Simulation summary

Boltzmann equation in r²SCAN+U, with Cu's mass set to 7 gives Cu2Ta4O11 (C2/c) (temperature: 300, mass of: Cu, mass: 7.0) a κl,avg (300 K, BTE, r2SCAN+U, mass of one element modified) of 2.51 W/m·K, a directionally averaged lattice thermal conductivity of the isotopically pure crystal at room temperature from the Boltzmann transport equation using r²SCAN+U, with an altered atomic mass for one element of 2.51 W/m·K, an average frequency-normalised phonon broadening at room temperature from Boltzmann transport in r2SCAN+U with a modified mass for one element of 3.40 %, an off-diagonal fraction of the phonon thermal conductivity at room temperature in an r2SCAN+U BTE calculation with the mass of one atomic species changed of 27.00 %, a τ_4ph⁻¹/τ_tot⁻¹ of heat-carrying modes (300 K, BTE, r²SCAN+U, modified mass for one element) of 17.0 % and a Λ50 at room temperature (phonon BTE, r2SCAN+U, mass of one element changed) of 8.4 nm. Boltzmann equation in r²SCAN+U, with Mg's mass set to 65.4 predicts that Pb3Mg2GeV2O12 (I41/acd) (temperature: 300, mass of: Mg, mass: 65.4) has a κl,avg (300 K, BTE, r2SCAN+U, mass of one element modified) of 0.92 W/m·K, a maximum directional κ_lat at room temperature from the phonon BTE with r²SCAN+U force constants and an artificial mass for one element of 0.94 W/m·K, a minimum over directions of the lattice thermal conductivity κl at room temperature from r2SCAN+U Boltzmann transport with mass substitution on one element of 0.88 W/m·K, a lattice thermal conductivity anisotropy ratio κ_max/κ_min at room temperature (BTE, r2SCAN+U, one element's mass changed) of 1.07, a directionally averaged lattice thermal conductivity of the isotopically pure crystal at room temperature from the Boltzmann transport equation using r²SCAN+U, with an altered atomic mass for one element of 0.92 W/m·K and an average frequency-normalised phonon broadening at room temperature from Boltzmann transport in r2SCAN+U with a modified mass for one element of 4.92 %. Boltzmann equation in r²SCAN+U, with Pt's mass set to 106.4 gives CuPtO2 (Pmna) (temperature: 300, mass of: Pt, mass: 106.4) (remark: without scattering by spins) a κl,avg (300 K, BTE, r2SCAN+U, mass of one element modified) of 49.56 W/m·K, a maximum directional κ_lat at room temperature from the phonon BTE with r²SCAN+U force constants and an artificial mass for one element of 52.23 W/m·K, a minimum over directions of the lattice thermal conductivity κl at room temperature from r2SCAN+U Boltzmann transport with mass substitution on one element of 44.34 W/m·K, a lattice thermal conductivity anisotropy ratio κ_max/κ_min at room temperature (BTE, r2SCAN+U, one element's mass changed) of 1.18, a directionally averaged lattice thermal conductivity of the isotopically pure crystal at room temperature from the Boltzmann transport equation using r²SCAN+U, with an altered atomic mass for one element of 50.63 W/m·K and a r²SCAN+U phonon BTE thermal conductivity in the a direction at room temperature with a modified mass for one atomic species of 52.11 W/m·K. Boltzmann equation in r²SCAN+U, with Cd's mass set to 65.4 gives CdMnFe4O8 (F-43m) (temperature: 300, grain: 50, mass of: Cd, mass: 65.4) (remark: without scattering by spins) a κl,avg (300 K, BTE, r2SCAN+U, mass of one element modified) of 11.81 W/m·K, a maximum directional κ_lat at room temperature from the phonon BTE with r²SCAN+U force constants and an artificial mass for one element of 11.81 W/m·K, a minimum over directions of the lattice thermal conductivity κl at room temperature from r2SCAN+U Boltzmann transport with mass substitution on one element of 11.81 W/m·K, a lattice thermal conductivity anisotropy ratio κ_max/κ_min at room temperature (BTE, r2SCAN+U, one element's mass changed) of 1.00, a directionally averaged lattice thermal conductivity of the isotopically pure crystal at room temperature from the Boltzmann transport equation using r²SCAN+U, with an altered atomic mass for one element of 11.88 W/m·K and a r²SCAN+U phonon BTE thermal conductivity in the a direction at room temperature with a modified mass for one atomic species of 11.81 W/m·K.